First-principles data

With MS-PBEl, we obtain for a neutral Pt vacancy in PtAlO4 [I41md] (24-atom cell) an electronic DOS in a window of about ±0.4 eV centered on the Fermi energy of 0.621 states/eV per atom.

Calculations on Ir substituting for Rh in Hf3Rh2In3 [P-62m] (1 in 6) with AM05 yield an electronic DOS in a window of about ±0.4 eV centered on the Fermi energy of 0.479 states/eV per atom.

With HSE06, we obtain for a neutral Ta vacancy (14-fold site) in Ta8Cr [I4/mmm] (27-atom cell) an electronic DOS in a window of about ±0.4 eV centered on the Fermi energy of 0.979 states/eV per atom.

With PBEsol, we obtain for monoclinic Ag2 Au2 La1 Li3 [C2/m] an electronic DOS in a window of about ±0.4 eV centered on the Fermi energy of 0.408 states/eV per atom and an energy of mixing ΔE_mix (reference states: Li3LaAg4 and Li3LaAu4, both in space group R-3m) of -42.78 meV/atom.

Calculations on monoclinic Au1 Sn2 [C2/c] with r2SCAN yield an electronic DOS in a window of about ±0.4 eV centered on the Fermi energy of 0.406 states/eV per atom.

Calculations on a neutral Cu vacancy defect in hexagonal Ca1 Cu6 Y2 [P6/mmm] (simulation box of 27 atoms) with LDA yield an electronic DOS in a window of about ±0.4 eV centered on the Fermi energy of 0.590 states/eV per atom.

Calculations on cubic Ba1 Ir1 P1 [P2_13] with PBEsol yield an electronic DOS in a window of about ±0.4 eV centered on the Fermi energy of 0.306 states/eV per atom.

Calculations on a substitutional Be impurity at the In site in InTe-II (site fraction 1/16) with HSE06 yield an electronic DOS in a window of about ±0.4 eV centered on the Fermi energy of 0.378 states/eV per atom.

Calculations on neutral antisite Al on the Ti sublattice in cubic Al16 Ru7 Ti6 [Fm-3m] (simulation box of 29 atoms) with LAK yield an electronic DOS in a window of about ±0.4 eV centered on the Fermi energy of 0.445 states/eV per atom.

Calculations on a substitutional Ag impurity at the Fe site in B2 FeSi (x_Ag = 3.7%) with HSE06 (remark: doubtful) yield an electronic DOS in a window of about ±0.4 eV centered on the Fermi energy of 0.126 states/eV per atom.

With r2SCAN, we obtain for a neutral Ni vacancy defect in tetragonal Ni4 P2 Zr1 [P4_2/mnm] (simulation box of 28 atoms) an electronic DOS in a window of about ±0.4 eV centered on the Fermi energy of 0.688 states/eV per atom.

With GFN1-xTB (tight binding), we obtain for a substitutional As impurity at the S site (site 2 of 6) in trigonal Mo3 S6 Se2 Sn1 [P3m1] (site fraction 1/18) an electronic DOS in a window of about ±0.4 eV centered on the Fermi energy of 0.318 states/eV per atom.